LaGaTe₂ (space group No. 63) by r2SCAN → bulk modulus 47 GPa
AgPd₂Se₄ (space group No. 10) by r2SCAN+rVV10 → volume 22 Å³/atom
Sr₇CuZr₈(BO₃)₁₆ (space group No. 1) by PBEsol → density 4.11 g/cm³, energy above competing phases 64 meV/atom
KNbOI4 (space group C2) by optB86b-vdW → net moment 0.0 μB/atom
Pd₅InP (space group No. 123) by r2SCAN → bulk modulus 171 GPa
LiCaN (space group No. 62) by r2SCAN → net moment 0.0 μB/atom
Ba2Bi2O5 (space group P21/c), Ag on Bi's site by the study of a defect (r2SCAN, against HSE06's band edges) → defect's formation energy in mid-gap, under the growth that favours it 1.51 eV
Cu₂CdGeTe₃S (space group No. 8) by HSE06 → calculated least direct gap 0.84 eV, density 5.70 g/cm³, energy above competing phases 24 meV/atom
Ti5Si4 (space group P41212), (110) surface by r2SCAN → work function 4.6 eV
(101̄1)-oriented Sc₂Cu₁₇ surface (space group No. 166) by r2SCAN → surface energy 1.6 J/m2
(112̄1)-oriented HoCo₄Ni surface (space group No. 187) by r2SCAN → work function 4.1 eV
MnSiF₆ (space group No. 148) by r2SCAN → calculated band gap 4.7 eV
(202̄3)-oriented ZrRu₂ surface (space group No. 194) by r2SCAN → surface energy 2.6 J/m2
(001)-oriented ThCr2Si2-type LaCo₂Si₂ surface (space group No. 139) by r2SCAN → adsorption energy of O by r2SCAN -2.164 eV
CsSmZnTe3 (space group Cmcm) by HSE06 → energy of formation -1.3 eV/atom
(112̄2)-oriented BaGeTeO₆ surface (space group No. 149), on: cation by r2SCAN → adsorption energy of H2O on a metal or metalloid ion -0.83 eV, adsorption energy of NH3 on a metal or metalloid ion -1.08 eV, adsorption energy of H2O on a metal or metalloid ion less that of NH3 0.25 eV